Calculated properties

| Compound | Symmetry | Case | Method | Zr–O nearest-neighbour bond length for charge +2 [Å] | Zirconium displacement from the lattice site in the +2 charge state [Å] |
|---|---|---|---|---|---|
| GaInO<sub>4</sub>Zn | R3m | zirconium-for-zinc substitution | DD-RSH-CAM | 1.97 | 0.05 |